Calculated properties

formula & symmetry & case & functional & remark & result \\
\hline
wurtzite GaN with Sr on 4.17% of the cation sites and Ti on 4.17% of the cation sites & - & stress-free, one quasi-random Ga44Sr2Ti2N48 cell, uniform polarization reversal through the layered hexagonal structure & DFT-LDA & the same calculation in r2SCAN+rVV10 missed its lab check; real films switch at far lower fields & E$_{c}$,int from the path's maximum slope, forward direction 38.0 MV/cm; homogeneous-switching coercive field from the path's steepest slope, backward 38.3 MV/cm \\
surface reaction Al(C$_{2}$H$_{5}$)$_{2}$* + ZrCl$_{4}$* → Al(C$_{2}$H$_{5}$)$_{2}$Cl* + ZrCl$_{3}$* on an Al-terminated (110) slab of D0_23 ZrAl$_{3}$ & - & - & harmonic transition-state theory on optB88-vdW//rev-vdW-DF2 & the same calculation in rev-vdW-DF2 missed its lab check on barriers; a reactant or product has no intact minimum & common logarithm of the rate constant of the back reaction in s⁻¹ per site, at 300 °C and unit coverages 11.1 \\
alpha-quartz SiO$_{2}$ & - & $\mathrm{C_{O}}$–$\mathrm{P_{Si}}$ complex, net spin moment: 1 μB for charge +2, 2 μB for charge +1, metastable defect configuration for charge +1 & DD-r2SCAN & one charge is never the lowest (negative U); it has rearranged away from the named sites; the pair isn't bound at some charges; such values missed their lab check & relaxation energy in charge state +2, from the equilibrium geometry of charge state +1 2.18 eV; relaxation energy in charge state +1, from the equilibrium geometry of charge state +2 3.39 eV \\
bare wurtzite ZnO(10-10) & - & reaction SiCl4 → SiCl3* + Cl* (dissociative adsorption), calculated in a cell of 1.34 square nanometers & r2SCAN+rVV10 & - & change in zero-point energy upon adsorption, before any reaction 0.02 eV; zero-point correction to the overall reaction energy from separated reactants to product 0.02 eV \\
bare Cu(110) & - & one impact of a neutral 25 eV Ar atom, incident along the normal, on a line that passes 1.25 Å from Cu at the top and 1.01 Å from Cu 1.1 Å below the top, slab at 0 K, at the moment of the greatest force on the projectile & PBEsol on r2SCAN geometries & not checked against measurements; one trajectory, not a mean & potential energy with respect to the substrate at rest and the projectile at infinite separation 11.97 eV \\
C & Fd-3m & Cr on C's site, charge -1, spin 1/2, about D2d symmetry, nucleus: C with 4 C at 1.50 to 1.56 Å, 2.56 Å from the atom with the most spin, mean of 4 alike & r2SCAN on HSE06 geometries & - & local spin population from Voronoi analysis 0.016 electrons \\
In$_{2}$O$_{3}$(111) (bixbyite, Ia-3, clean surface) & - & etch step *OH + *OH → *O + H2O(g) (H2O forming from OH and a neighbouring OH; once the site has reacted with 2 HBr), computational cell spanning 1.78 nm² in the surface plane & rev-vdW-DF2//r2SCAN+rVV10 & not checked against measurements; the initial surface may have a lower form; the product is barely a minimum & backward activation energy E$_{a}$,b (adsorbed products as reference) 0.01 eV \\
4H-SiC & - & $\mathrm{S_{C}}$–$\mathrm{S_{C}}$ complex, 4H, charge state +1, S = 1/2, hexagonal and quasi-cubic C sites, approximately Cs symmetry & DD-PBE0 on HSE06 geometries & - & total spin-up minus spin-down population of the C atoms 0.29 electrons; total spin-up minus spin-down population of the S atoms 0.02 electrons; total spin-up minus spin-down population of the Si atoms 0.69 electrons \\
hydroxylated m-HfO$_{2}$(-111) (2.3 terminal OH and 2.3 μ-OH per nm²) & - & loss peak (mostly the O-H stretch of hydrogen-bonded OH bonded to two Hf) in the infrared difference spectrum (after less before, reacting groups only, field normal to the surface, 20 cm-1 line width) of the step OH* + MeSO3H → O3SMe* + H2O, cell covering 1.3 square nanometres & r2SCAN+rVV10 & such values missed their lab check in r2SCAN+rVV10; the product may have lower forms & harmonic vibrational wavenumber ν̃ 3112 1/cm \\
the gas-phase ligand exchange SiH2(CH3)(N(CH3)2) + Al(CH3)3 → SiH(CH3)2(N(CH3)2) + AlH(CH3)2 & - & - & PW6B95-D3(BJ)//ωB97X-D3(BJ) & not checked against measurements & activation enthalpy at 298 K relative to the separated reactants on the singlet surface 40.9 kJ/mol \\
amorphous InGaZnO$_{4}$ surface with 6.9 OH groups per nm² & - & band of the bend of OH bonded to Ga and W (the 3rd highest in wavenumber of 3 such; one mode per cell) at the reacting site after the step O-WF5* + H2O → O-WF4(OH)* + HF (earlier: WF6 binds at O-H and loses F as HF), cell covering 1.2 square nanometres & GGA-PBEsol & not checked against measurements; one small patch, and a learned potential made the glass; the product may have lower forms & per-cell infrared absorption intensity for light polarized normal to the surface 8.5 km/mol \\
amorphous Ga-Zn oxide (Ga:Zn = 1:2) & - & Ga atom (bonded to 4 O; 3.34 Å from the defect) at an O vacancy (charge +2; the missing O was bonded to 1 Ga and 2 Zn; nearest metals Zn at 2.1 Å, Zn at 2.1 Å, Ga at 2.5 Å, Zn at 2.9 Å and Zn at 3.3 Å) & r2SCAN meta-GGA & such values missed their lab check; a learned potential made the glass; includes a lasting rearrangement of the glass & C_Q (e²qQ/h) of ⁷¹Ga 8.1 MHz; EFG tensor asymmetry 0.24 \\
HfZrO$_{4}$ & Pc & $\mathrm{Al_{Zr}}$–$\mathrm{N_{O}}$ complex, polar orthorhombic phase, Hf and Zr in alternate (001) planes, charge -1, spin 1/2, on the O site with 1 Hf and 2 Zr at a mean 2.11 Å, about C1 symmetry, nucleus: O with 2 Hf at 2.12 to 2.27 Å and 2 Zr at 2.14 to 2.28 Å, 2.91 Å from the atom with the most spin & r2SCAN on HSE06 geometries & in a test radical the isotropic part was over 25% off the all-electron value & ¹⁷O Fermi contact term -7.62 MHz; anisotropic ¹⁷O hyperfine coupling constant b (A∥ = a + 2b) -3.36 MHz \\
AlHF$_{2}$(ads) → AlHF(ads) + F(ads) on the Pt(111) surface & - & - & RPBE//rev-vdW-DF2 & this method puts whole depositions too far uphill & ΔE of reaction with adsorbates at infinite separation 1.15 eV \\
InP & F-43m & Ga on P's site at the In core of the 90° Shockley partial, Burgers vector 1/6⟨112⟩, line along ⟨110⟩, glide plane (111), core structure: glide set, with the double-period reconstruction, one defect per 16.7 Å of line & r2SCAN meta-GGA & - & Ga nearest-neighbour distance at the dislocation core (q = +2) 2.55 angstrom; net atomic charge of Ga at the dislocation core from Löwdin population analysis, charge state +2 -0.48 e; distance from the dislocation core center to the most stable site, q = +2 0.3 angstrom; percentage excess in Voronoi volume, in the pristine core, at its preferred site in charge state +2 0.9 % \\
Ta substituting for Si at the Σ5 (310)[001] symmetric tilt grain boundary in fluorite CoSi2 & - & 1.12 solute atoms per nm² & r2SCAN + Landauer transport & this method missed its lab check on pure metals' clean boundaries; a lower structure may exist; may not be converged & impurity-induced excess boundary resistance (resistance × area) 0.13 fΩ m²; RA 2.48 fΩ m²; mean electron reflection probability 66.4 %; area-normalized Landauer conductance 0.2673 ×10¹⁵ S/m² \\
Br-substituted a-Al$_{2}$O$_{3}$ (initially bare, 0.9 O nm⁻² replaced, 2 Br for each) & - & simulation cell with a 1.11 nm² cross-section parallel to the surface & r2SCAN+rVV10 & a rebuilt layer, which a real surface needn't reach; one patch of a glass that a learned potential made & mean net atomic charge (Bader) of added Br with 1 Al neighbours -0.82 e; mean Br-Al bond distance for added Br coordinated to 1 Al 2.250 angstrom \\
beta-Ga2O3 & C2/m & Li on Ga's site next to S on O's site, charge +1, spin 1/2, on the Ga site with 4 O at a mean 1.84 Å and the O site with 3 Ga at a mean 1.91 Å, about C1 symmetry, nucleus: O with 3 Ga at 1.84 to 1.97 Å, 2.78 Å from the atom with the most spin & PBEsol on HSE06 geometries & this charge is never the stable one & ¹⁷O Fermi contact term -29.6 MHz; anisotropic ¹⁷O hyperfine coupling constant b (A∥ = a + 2b) -14.9 MHz; nuclear quadrupole coupling constant of ¹⁷O 3.81 MHz; local spin population from Voronoi analysis 0.098 electrons \\
reaction H$_{2}$O$_{2}$ + Si(OH)$_{3}$(OIn(OH)$_{2}$(H$_{2}$O)) → In(OH)$_{2}$(OOH)(H$_{2}$O) + Si(OH)$_{4}$ in aqueous solution & - & purely implicit solvation in pure water, undissociated molecules at 1 M & r2SCAN-D4/SMD//B3LYP-D4 & checked against only a few measurements & reaction Gibbs energy Δ$_{r}$G at 25 °C 20.7 kJ/mol \\
amorphous In-Ga-Zn oxide (In:Ga:Zn = 2:3:1) & - & In atom (bonded to 5 O and 1 H; to 6 O without the defect; 2.33 Å from the defect) at an O vacancy holding one H (charge +1; as H on metal; the missing O was bonded to 1 In, 2 Ga and 1 Zn; nearest metals Ga at 2.0 Å, Zn at 2.1 Å, In at 2.3 Å, Ga at 2.4 Å and Ga at 3.4 Å) & LAK on r2SCAN geometries & such values missed their lab check, which had only other elements; a learned potential made the glass; includes a lasting rearrangement of the glass & ¹¹⁵In quadrupolar coupling constant C_Q 335 MHz \\
P21/c ZrO$_{2}$ & - & lattice-matched to the polar phase's (101) plane under +3% biaxial strain, in its own preferred orientation by energy & HSE06 on r2SCAN+rVV10 geometries & not checked against measurements & HOMO energy relative to the polar Pca2_1 film, anion-aligned -0.27 eV; conduction band minimum relative to that of the polar Pca21 film (aligned at the anions) -0.04 eV \\
bare zinc-blende ZnS(110) & - & C atom (bonded to 3 H and C) of intact adsorbed EtOH, coverage 0.82 per nm² & r2SCAN ΔSCF on r2SCAN+rVV10 geometries & its lab check passed, but had no case like this & C 1s binding energy (referenced to the vacuum level of the adsorbate-free surface, calibrated to one measured line) 290.65 eV \\
diffusion of the interstitial Cu along the Σ5 (210)[001] symmetric tilt grain boundary in rock-salt TiN & - & - & r2SCAN meta-GGA & not checked against measurements & activation energy for migration along [001] 0.81 eV; activation energy for migration along [1-20] 4.56 eV; migration barrier along the easiest direction, referenced to bulk -0.39 eV; migration barrier in the easiest direction minus the bulk's, plus the segregation energy -7.31 eV \\
the reaction SiH2I2* → SiHI2* + H* on Si-terminated C54-TiSi2(111) precovered with 3.9 (Cp) per nm² & - & 1.82 nm² cell & harmonic transition-state theory on RPBE//rev-vdW-DF2 & an adsorbed state may be short-lived; it may split as it lands; the layer has a lower arrangement that the search missed; the layer rearranges into a higher form than its reference, and a lower one may exist; only an estimate, as no saddle converged; the reactant is unbound in this method, so this means little & log₁₀ of the forward rate constant k$_{f}$ (s⁻¹) at 200 °C -9.2; log₁₀ of the forward rate constant k$_{f}$ (s⁻¹) at 300 °C -5.5; log₁₀ of the forward rate constant k$_{f}$ (s⁻¹) at 400 °C -2.8 \\
the reaction HCOOH* → HCO* + OH* on Ir(111) precovered with 1.2 (EtCp) per nm² & - & 1.61 nm² cell & harmonic transition-state theory on optB88-vdW//rev-vdW-DF2 & the same calculation in rev-vdW-DF2 missed its lab check on clean surfaces' barriers & log₁₀ of the forward rate constant k$_{f}$ (s⁻¹) at 200 °C 8.8; log₁₀ of the forward rate constant k$_{f}$ (s⁻¹) at 300 °C 9.3; log₁₀ of the forward rate constant k$_{f}$ (s⁻¹) at 400 °C 9.6; common logarithm of the rate constant of the back reaction in s⁻¹ per site, at 300 °C and unit coverages 9.5 \\
WF$_{6}$/Au(111), clean surface & - & 0.86 intact molecules per nm² & r2SCAN+rVV10 & this method missed its lab check; the real surface's reconstruction is left out & ΔE$_{ads}$ (negative means binding) -0.41 eV \\
pristine GaN (10-10) facet & - & C atom (in C8H13Pt; bonded to H and 2 C; one of 2 alike) of reacted Pt(MeCp)Me3 (split into C8H13Pt (on Ga and N) and CH3 (on Ga)), surface coverage 1.01 nm⁻² & PBEsol ΔSCF on r2SCAN+rVV10 geometries & not checked against measurements; other products may be lower & core-level C 1s binding-energy shift (relative to C bonded to H, 2 C and Pt in gaseous Pt(MeCp)Me3, a mean over 4 such atoms) -0.42 eV \\
P on C's site with added H near the interface of SiO2 on the polar faces of 4H-SiC & - & 3.8 Å into the 4H-SiC from interface 1, the Si face, (0001), of 4H-SiC against SiO2 & r2SCAN meta-GGA & one site in one model; the passivant doesn't stay bonded at the defect; not checked against measurements & E$_{b}$ (positive = bound) vs. H_i at 7.0 Å depth in 4H-SiC, E$_{F}$ = E$_{VBM}$ of 4H-SiC -0.23 eV; E$_{b}$ (positive = bound) vs. H_i at 7.0 Å depth in 4H-SiC, E$_{F}$ = (E$_{V}$ + E$_{C}$)/2 of 4H-SiC 0.43 eV; H trapping energy relative to the H interstitial 7.0 Å into 4H-SiC (positive = bound), E$_{F}$ = E$_{C}$ of 4H-SiC 0.61 eV \\
hexagonal La2O3 & P-3m1 & Co on La's site, net spin 3 μB at charge -1 and 2 μB at charge -2, in a metastable form at charge -1 & DD-r2SCAN & it has rearranged away from the named sites; one vibration describes it poorly; such values missed their lab check & Huang–Rhys factor S for relaxation in charge state -1 from the geometry of charge state -2 51; ħΩ (charge -1, -1/-2 configuration coordinate) 32 meV; ħΩ (charge -2, -1/-2 configuration coordinate) 16 meV \\
Rh(111) with no preadsorbed species & - & band of the antisymmetric C-H stretch of CH3 bonded to Al (2 modes per cell) at the reacting site after the step AlMe3 → AlMe2* + Me*, cell covering 1.0 square nanometres & GGA-PBEsol & not checked against measurements; the product may have lower forms & per-cell infrared absorption intensity for light polarized normal to the surface 0.2 km/mol \\
a-InGaZnO (In:Ga:Zn = 1:4:1) & - & O atom (bonded to 1 In, 2 Ga and 1 Zn; 3.16 Å from the defect) at an O vacancy holding one H (charge +1; as H on metal; the missing O was bonded to 1 In and 2 Ga; nearest metals Ga at 1.8 Å, Ga at 1.9 Å, In at 2.4 Å, Ga at 3.2 Å and Ga at 3.5 Å) & r2SCAN meta-GGA & such values missed their lab check; a learned potential made the glass & C_Q (e²qQ/h) of ¹⁷O -4.69 MHz; EFG tensor asymmetry 0.27 \\
reaction MoCp2Cl2* + H* → MoCp2Cl* + HCl* on Mo(110) precovered with 11.4 H per nm² & - & 1.75 nm² of surface per periodic cell & optB88-vdW//rev-vdW-DF2 & the same calculation in rev-vdW-DF2 missed its lab check on clean surfaces' barriers; a lower path, on which other bonds change too, may exist; the clean surface was searched harder than the layer; only an estimate, as no saddle converged; it binds differently on the clean surface; the clean surface's cell may differ in width; the clean surface's value is doubtful & TS energy shift, covered minus clean surface, gas-referenced 0.63 eV \\